Computed values

Formula; Symmetry; Method; Result
RbClF4; I4/mcm; r²SCAN; "nearest neighbours (Cl–F) 1.82 Å; nearest neighbours (Rb–F) 2.87 Å"
Sr2Ge2Bi; P4/mbm; r²SCAN+rVV10; "electrons per atom (filled shells, Ge 4s) 1.6; band centre from the Fermi level (filled shells, Ge 4s) -8.09 eV; electrons per atom (filled shells, Ge 4p) 3.4; band centre from the Fermi level (filled shells, Ge 4p) -2.03 eV; electrons per atom (filled shells, Bi 6s) 1.9; band centre from the Fermi level (filled shells, Bi 6s) -10.92 eV"
Sr4GeSe5; I4; r²SCAN+rVV10; "electrons per atom (filled shells, Ge 4s) 1.9; band centre from the valence band top (filled shells, Ge 4s) -6.08 eV; electrons per atom (filled shells, Ge 4p) 1.9; electrons per atom (filled shells, Se 4p) 5.3; band centre from the valence band top (filled shells, Se 4p) -1.44 eV"
NiPd4Cu; P4/mmm; r²SCAN; "interband ε2 (3 eV) 9.7; interband ε2 (5 eV) 5.6"
Ca3LaAu4; Im-3m; r²SCAN; "interband ε2 (0.5 eV) 65; interband ε2 (0.75 eV) 23; interband ε2 (1 eV) 13; interband ε2 (1.25 eV) 7.0; interband ε2 (1.5 eV) 5.6; interband ε2 (2 eV) 7.7"
Sr2ScCrO6; C2/m; r²SCAN+U; "energy above hull 60 meV/atom; density 5.07 g/cm³"
Hf2PdAl; P4/nmm; r²SCAN; "plasma frequency 3.16 eV; rms Fermi velocity 3.50 ×10⁵ m/s; resistivity times mean free path 18.8 ×10⁻¹⁶ Ω m²; lowest plasma frequency 2.30 eV; highest plasma frequency 3.51 eV; resistivity times mean free path along best axis 15.6 ×10⁻¹⁶ Ω m²"
Na3PrNd2Te6; C2/m; r²SCAN+rVV10; distance to the next valence band 0.00 eV
Pb5Zr3Ti2O15; Cmm2; r²SCAN; "electrons per atom (filled shells, Ti 3d) 2.0; band centre from the valence band top (filled shells, Ti 3d) -3.34 eV; electrons per atom (filled shells, O 2p) 4.9; band centre from the valence band top (filled shells, O 2p) -2.45 eV"
K2Ag2ZrS4; C222; r²SCAN+rVV10 shifted to the HSE06 gap; "refractive index at long wavelengths 2.20; electronic permittivity 4.86; refractive index at 589 nm 2.32; birefringence at long wavelengths 0.043; birefringence at 589 nm 0.044; Abbe number 13"
C11H7N5; Cc; r²SCAN+rVV10; electron effective mass 8.40 m_e
NaYMnBr6; P-31c; HSE; calculated band gap 4.77 eV